Crystal	Theory	Result
sample 2 of the contact of amorphous Ti0.50(Si,Ge)0.50 on Si0.5Ge0.5 with Ge replaced by P at plane 2, site 1 (2 Ge and 2 Si neighbours)	a tunnelling model on HSE06 + SOC	log10 of the contact resistivity in Ω cm² -9.12
S diffusion in a-SiO2 via the Si⁴⁺–O–Al path with Al replacing Si⁴⁺ (model B, across 1, ∠Si–O–Si = 114°, ε = -2.1%, q = -1)	PET-MAD (a learned potential)	energy change in the hop -0.0818 eV; migration barrier 1.07 eV
Ga-doped a-Ti0.50Si0.50/Si contact (sample 7, dopant on Si site 4 in plane 4, with 4 Si neighbors)	r²SCAN (VASP, relaxed)	segregation energy from the bulk -0.517 eV; shift of the electron barrier 0.637 eV; volume added by the dopant 1.24 Å³
C hop NH (O site) → Si⁴⁺ → O at SiO2/Si(001) (model A, around site 28, Si-O-Si = 148° and 148°)	PET-MAD (a learned potential)	energy change in the hop 0.977 eV; migration barrier 2.48 eV
Ga diffusion via the O-Sc-O path around site 2 in thick SiO2/Si(001) interface model C (Sc on a Si⁴⁺ site, Si-O-Si bond angles of 129° and 114°)	HSE	energy change in the hop 0.229 eV; migration barrier 0.469 eV
H3Si–SiH3 bond insertion by Ga(CH3)	OrbMol (a learned potential, on PBE0 structures)	insertion barrier 109.96 kJ/mol; reaction energy -78.92 kJ/mol; singlet-triplet gap of the attacker 142.17 kJ/mol
amorphous Ti0.50(Si,Ge)0.50 contact on Si0.5Ge0.5 (sample 21) with As in place of the plane-1 Si atom at site 4 (adjacent to 3 Ti, 1 Ge and 2 Si)	r²SCAN (VASP, relaxed)	segregation energy from the bulk -0.96 eV; shift of the electron barrier -0.103 eV; volume added by the dopant 3.89 Å³
indium dopant replacing silicon at film site 4, next to 6 Ti and 2 Si atoms, in sample 15 of an amorphous Ti0.50Si0.50 contact to silicon	r²SCAN (VASP, relaxed)	segregation energy from the bulk -1.53 eV; shift of the electron barrier -0.163 eV; volume added by the dopant 5.81 Å³
Σ3(111) Mo GB with O inserted in cavity 1	r²SCAN (our DFT code, on a learned potential's structure, lead ang: 30)	specific resistance 0.9009 fΩ m²
a-Ti0.62(Si,Ge)0.38/Si0.5Ge0.5 contact sample 3 with S incorporated on Ge site 3 (layer 3, neighbouring atoms: 1 Ti, 1 Ge, 2 Si)	r²SCAN (VASP, relaxed)	segregation energy from the bulk -2.13 eV; shift of the electron barrier -0.438 eV; volume added by the dopant -2.65 Å³
H3Si–OH bond insertion by Al(SiH3)	OrbMol (a learned potential, on PBE0 structures)	binding energy of the complex 43.87 kJ/mol; insertion barrier 21.38 kJ/mol; reaction energy -163.70 kJ/mol
adsorbed oxygen on a single-layer Mo skin on W(110)	BEEF-vdW (VASP, free layers: 2, k points: 12, layers: 4)	O adsorption energy at 1/4 ML -4.14 eV; O adsorption energy from 1/4 to 1/2 ML -3.84 eV; O adsorption energy from 1/2 to 1 ML -3.30 eV; upright O vibration at 1/4 ML 468 cm⁻¹
Al for Ge in plane 3 (site 3, with 3 Ge and 1 Si as neighbours) at a contact of amorphous Ti0.33(Si,Ge)0.67 on Si0.5Ge0.5, sample 4	a tunnelling model on HSE06 + SOC	log10 of the contact resistivity in Ω cm² -9.18
O–Si(IV)–O migration pathway of silicon at the interface between (110) silicon and SiO2 at a strain of +4.0% (model C, around site 29, 155° and 155° Si–O–Si angles)	PET-MAD (a learned potential)	formation energy relative to the atom in crystalline Si 4.59 eV; migration barrier 0.575 eV
As-for-Si substitution in layer 1 of wide a-Ti0.50Si0.50/Si interface sample 1 (site 6, NN: 4 Ti + 3 Si)	PET-MAD (a learned potential, unrelaxed)	segregation energy from the bulk 0.0457 eV
O on Ag(111)	the mean of r²SCAN and BEEF-vdW	O adsorption energy at 1/4 ML -0.35 eV; O adsorption energy from 1/4 to 1/2 ML 0.601 eV; O adsorption energy from 1/2 to 1 ML 1.60 eV; change in work function at 1/4 ML 1.2 eV; upright O vibration at 1/4 ML 373 cm⁻¹; energy of swapping the top two layers under oxygen 0.00 eV/atom
in-film Se-on-Si substitution with 4 Ti and 3 Si neighbours at the a-Ti0.50Si0.50-on-Si contact (site 1, wide sample 1)	PET-MAD (a learned potential, unrelaxed)	segregation energy from the bulk -1.03 eV
a Σ9(114) grain boundary in Cu with S in hole 1 and its roomy atom taken out and its tight atom taken out	PET-MAD (a learned potential)	segregation energy per defect -0.271 eV; excess volume 1.26 Å
O2 on O(1/4 ML)/Rh(1 ML)/Pt(111)	PET-MAD (a learned potential)	O2 dissociation barrier 0.00 eV; O2 dissociative adsorption energy -5.83 eV
O adsorbed on monolayer Ni on Cu(111) under +6% strain	r²SCAN (VASP)	O adsorption energy at 1/4 ML -3.06 eV; O adsorption energy from 1/4 to 1/2 ML -2.61 eV; change in work function at 1/4 ML 0.45 eV; upright O vibration at 1/4 ML 355 cm⁻¹
Σ3(112) GB in Mo with interstitial C at site 2 in a 3× supercell	r²SCAN (our DFT code, on a learned potential's structure, coarse mesh)	segregation energy per defect -1.49 eV
oxygen adsorbed on -1%-strained Mg(0001) with a subsurface Au layer	PET-MAD (a learned potential)	O adsorption energy at 1/4 ML -5.46 eV; O adsorption energy from 1/4 to 1/2 ML -5.64 eV; O adsorption energy from 1/2 to 1 ML -5.46 eV; upright O vibration at 1/4 ML 288 cm⁻¹
a Σ5(210) grain boundary in Mo, second form, with S for its roomy atom and S for its tight atom	PET-MAD (a learned potential)	segregation energy per defect -2.94 eV; excess volume 0.748 Å
oxygen on a monolayer of Rh on Ir(111) at +2% strain	PET-MAD (a learned potential)	O adsorption energy at 1/4 ML -3.04 eV; O adsorption energy from 1/4 to 1/2 ML -2.51 eV; O adsorption energy from 1/2 to 1 ML -1.59 eV; upright O vibration at 1/4 ML 469 cm⁻¹
As-doped a-Ti0.50Ge0.50/Ge contact (sample 2, dopant on Ge site 1 in plane 3, with 4 Ge neighbors)	r²SCAN (VASP, relaxed)	segregation energy from the bulk -0.493 eV; shift of the electron barrier -0.377 eV; volume added by the dopant 5.12 Å³
Al-for-Si substitution in layer 1 of wide a-Ti0.50Si0.50/Si interface sample 6 (site 5, NN: 1 Ti + 4 Si)	a tunnelling model on r²SCAN (our DFT code, on VASP's structure)	log10 of the contact resistivity in Ω cm² -9.01
O adsorbed on monolayer V on Ni(111) under +4.3% strain	BEEF-vdW (VASP)	O adsorption energy at 1/4 ML -4.94 eV; O adsorption energy from 1/4 to 1/2 ML -4.37 eV; O adsorption energy from 1/2 to 1 ML -3.14 eV
Ga replacing Si in the amorphous layer at the Pt0.50Si0.50/Si interface (site 10, 5-fold Pt coordination, sample 3)	r²SCAN (VASP, relaxed, datasets: semicore, force limit: 0.015)	segregation energy from the bulk -0.985 eV; shift of the electron barrier 0.0144 eV; volume added by the dopant 0.774 Å³
oxygen on a monolayer of Re on Pt on Pd(111) at -2% strain	r²SCAN (our DFT code, four layers)	O adsorption energy at 1/4 ML -3.48 eV; change in work function at 1/4 ML -0.17 eV
Be migration along the Si⁰-Si³⁺-O pathway at the Si(111)/SiO2 interface (model E, entry 33, Si-Si bond length 2.43 Å, Si-O-Si bond angle 131°)	PET-MAD (a learned potential)	energy change in the hop -1.78 eV; migration barrier 0.0322 eV
second structural variant of the Σ9(114) boundary in copper with one silicon atom in interstice 1 and another in interstice 2	PET-MAD (a learned potential)	segregation energy per defect 0.129 eV; boundary energy 0.893 J/m²; excess volume 1.06 Å
gallium dopant replacing germanium at film site 11, next to 8 Ti and 1 Ge atoms, in sample 1 of an amorphous Ti0.50Ge0.50 contact to germanium	HSE06 + SOC	segregation energy from the bulk 0.181 eV; shift of the electron barrier -0.00967 eV